Formula & Case & Method & Remark & Result \\
\hline
Zn(C$_2$H$_5$)$_2$ adsorbate on Ir(111) & - & optB88-vdW//rev-vdW-DF2 & the same calculation in rev-vdW-DF2 missed its lab check; some starts fell apart, so it may be short-lived & adsorption energy (negative if bound) -1.81 eV; formation energy (against Zn(s), CH4(g) and H2(g)) 1.90 eV \\
oxygen interstitial (O_i) in amorphous In$_2$O$_3$ & at a site where it rests at charge 0 as a peroxide ion, with O bonded to In at 2.16 Å, In at 2.22 Å, and O bonded to In at 2.11 Å, In at 2.33 Å, In at 2.53 Å, Fermi level at the conduction band minimum, against ½O2 & HISS & a learned potential made the glass; not checked against measurements, and a related check on crystals missed; one site in one model & formation energy (charge 0) 0.67 eV; formation energy (charge -2) -0.58 eV \\
reaction MoCpN* → MoN* + (Cp)* on Mo/N-terminated β-Mo2N(001) & - & harmonic transition-state theory on RPBE//rev-vdW-DF2 & DFT didn't follow the whole path & log10 of the forward rate constant in s⁻¹ (200 °C) -2.4; log10 of the forward rate constant in s⁻¹ (300 °C) 0.2; log10 of the forward rate constant in s⁻¹ (400 °C) 2.0; log10 of the backward rate constant in s⁻¹ (300 °C, per site at unit coverages) 10.9 \\
the reaction CNH2* → NH2* + C* on Ni/Si-terminated NiSi(111) & - & harmonic transition-state theory on rev-vdW-DF2 & this method missed its lab check on barriers; the surface itself rearranges & log10 of the backward rate constant in s⁻¹ (300 °C, per site at unit coverages) 1.0 \\
HBr adsorbate on the clean (110) surface of molybdenum & molecular adsorption, coverage 0.89 nm⁻² & rev-vdW-DF2 & the same calculation in r2SCAN+rVV10 missed its lab check; at best metastable, as a reacted form is lower in r2SCAN+rVV10 & adsorption energy (negative if bound) -0.52 eV \\
octafluorocyclobutane adsorbed on amorphous Si3N4 with 4.3 NH2 and 4.3 NH per nm² & molecular adsorption, coverage 0.86 nm⁻² & RPBE-D3//r2SCAN+rVV10 & not checked against measurements; one small patch, and a learned potential made the glass; the surface is metastable, as it has a lower form & adsorption energy (negative if bound) -0.33 eV \\
gaseous W(OH)4⁺ & doublet, cation of: tetrahydroxotungsten & ωB97X-D3(BJ) & - & W-O distance (center to ligand) 1.828 Å; smallest O-W-O angle 97 degrees; largest O-W-O angle 132 degrees \\
clean C54-TiSi$_2$(001) & Mo atom (bonded to 2 O and 2 Cl, and to 2 Si and Ti of the surface) of intact adsorbed MoO2Cl2, adsorbate coverage of 0.64 per nm² & r2SCAN ΔSCF on r2SCAN+rVV10 geometries & its lab check passed, but had no case like this; the thin slab distorts; the surface is metastable, as it has a lower form; partly dissociated, with a bond stretched by over 18%; its calibration, in a metal, may not carry over; at best metastable, as a reacted form is lower; less sure for a transition metal in a compound & core-level Mo 3d5/2 binding energy (from the Fermi level, calibrated to one measured line) 228.40 eV \\
bare Si(100), with buckled dimers (p(2×2)) & surface Si atom (bonded to 3 Si, and to F of the adsorbate; 0.5 Å below the adsorbate-free surface's top heavy atom) beside intact adsorbed SiMe3F, coverage 0.85 per nm² & HSE06 ΔSCF on r2SCAN+rVV10 geometries & its lab check passed, but had no case like this; at best metastable, as a reacted form is lower & core-level Si 2p3/2 binding energy (from the vacuum level of the adsorbate-free surface, calibrated to one measured line) 105.43 eV; core-level Si 2p3/2 binding-energy shift (relative to the substrate's own line) 1.13 eV \\
Si$_4$O$_5$N$_2$/Si(001) & O atom (bonded to 2 Si at 1.63 to 1.65 Å with an angle of 121°; 3.4 Å from the defect's centre; 1.8 Å into the Si from the interface) at a Si dangling bond (backed by three Si, a model of the Pb1 centre) (charge 0; spin moment 1 μB; 1.1 Å into the Si from the interface) in a stack & PBEsol ΔSCF on HSE06 geometries & atoms' shifts narrowly missed their lab check; one small model of the interface; the mean of any spin-split line; includes this model's interface dipole & core-level O 1s binding-energy shift (relative to the mean line inside the amorphous Si4O5N2 without the defect) -1.45 eV \\
monoclinic ZrO$_2$, space group P21/c, doped with cobalt (3.12% of cation sites) and containing 1.56% compensating oxygen vacancies & relaxed lattice parameters and positions (zero stress), one Zr$_{31}$CoO$_{63}$ SQS, no configurational averaging & PBEsol & not checked against measurements & energy relative to the polar Pca21 phase -53.6 meV per formula unit \\
a-In-Ga-O (cation ratio In:Ga = 1:1) & O atom (of a hydroxyl; neighbours Ga at 2.13 Å (which has 5 O), In at 2.24 Å (5 O), In at 2.36 Å (6 O), In at 2.57 Å (6 O); H at 1.011 Å; 1.01 Å from the defect) at interstitial H (charge -1; as a hydroxyl; nearest metals Ga at 2.5 Å, In at 2.6 Å, In at 2.8 Å, In at 2.9 Å and In at 3.0 Å) & r²SCAN & not checked against measurements; a learned potential made the glass; metals trap two of the electrons, and in HSE06 such forms are almost never as stable as charge +1; includes a lasting rearrangement of the glass; without the cell's charged background, about 0.2 eV higher per unit of positive charge; with the core hole its sign may differ & initial-state O 1s binding-energy shift (relative to its element's mean in the defect-free film) 0.24 eV; initial-state O 1s binding-energy shift (relative to the same atom without the defect) 0.57 eV \\